Computed values

polar orthorhombic (Pca21) Hf0.5Zr0.5O2 with Ga on 12.5% of the cation sites and compensating vacancies on 3.12% of the O sites, Hf14Zr14Ga4O62 SQS supercell, one configuration, matched to the polar phase's (001) plane at +2% biaxial strain, own lowest-energy orientation by r²SCAN+rVV10 (remark: not checked against measurements; the polar phase is strongly distorted) → ΔE relative to the polar Pca2_1 film -14.9 meV per formula unit
zinc-blende GeSi in F-43m, P on Ge's site, ordered model, charge +1 by PBEsol (partly with r²SCAN force constants) + T-matrix (remark: not checked against measurements; the real, disordered material conducts heat much less well) → lowest phonon scattering resonance frequency (sharp or broad) from phase-shift analysis 4.4 THz
the aqueous cleavage of the Si-O bond of Si(OSiH3)3-OH (a cluster model of SiO2) by water (helped by NH3), 3 further explicit waters, etchant at 1 mol/L, an alternative to the lowest path found, associative path by LC-ωPBE-D3(BJ)/SMD//B3LYP-D4 (remark: this method missed its lab check) → ΔG‡ at 25 °C (maximum rise in G from the reactants or any prior minimum) 67.2 kJ mol⁻¹
α-cristobalite SiO2(101) slab with single (Q3) silanols at a coverage of 4.9 nm⁻², N atom (in C2CoNO3; bonded to O and Co) of the adsorbed product of the step Co(CO)3(NO) → Co(CO)2(NO)* + CO, at a coverage of 0.61/nm² by r²SCAN ΔSCF on r²SCAN+rVV10 geometries (remark: not checked against measurements; the product may have lower forms) → N 1s core-electron binding energy shift (ΔCEBE) relative to the N with bonded neighbours O and Co in Co(CO)3(NO) vapour -1.37 eV, ΔEIS(N 1s) relative to N bonded to O and Co in gaseous Co(CO)3(NO) -0.70 eV, core-hole screening contribution to the N 1s binding-energy shift relative to N bonded to O and Co in gaseous Co(CO)3(NO) -0.67 eV